DFT results

At the PBEsol level, CoPdPtFe (space group I$\bar{4}$m2, No. 119) (remark: doubtful) shows a magnetocrystalline anisotropy (positive for an easy axis) of 0.644 meV/atom and a magnetocrystalline anisotropy per volume (positive for an easy axis) of 7.907 MJ/m³.
At the PBEsol level, IrMoTaMn (space group P4/nmm, No. 129) (remark: doubtful) shows a magnetocrystalline anisotropy (positive for an easy axis) of 0.236 meV/atom and a magnetocrystalline anisotropy per volume (positive for an easy axis) of 2.557 MJ/m³.
At the LDA level, CoMnB$_{2}$ (space group Pmc2$_{1}$, No. 26) (pressure: 2 GPa) (remark: doubtful) shows a magnetocrystalline anisotropy (positive for an easy axis) of 0.002 meV/atom, a magnetocrystalline anisotropy per volume (positive for an easy axis) of 0.042 MJ/m³ and an orbital moment of the most magnetic element of 0.008 μB.
At the PBEsol level, PtCoFe (space group P6$_{3}$/mmc, No. 194) (pressure: 3 GPa) (remark: doubtful) shows a magnetocrystalline anisotropy (positive for an easy axis) of -2.745 meV/atom and a magnetocrystalline anisotropy per volume (positive for an easy axis) of -35.75 MJ/m³.
At the PBEsol level, CoNi (space group Pmma) (at 20 GPa) (remark: doubtful) shows a magnetocrystalline anisotropy (positive for an easy axis) of 0.000 meV/atom and a magnetocrystalline anisotropy per volume (positive for an easy axis) of 0.000 MJ/m³. In experiments on Co0.5Ni0.5 (alloy, Fm-3m) at ambient pressure, the magnetic anisotropy constant is -0.0108 MJ/m³ (293 K, K1; composition in %).
According to LDA, FePt4Zn (space group P4/mmm) (-3% biaxial strain in the (001) plane) (remark: doubtful) has a magnetocrystalline anisotropy (positive for an easy axis) of 0.810 meV/atom and a magnetocrystalline anisotropy per volume (positive for an easy axis) of 9.650 MJ/m³.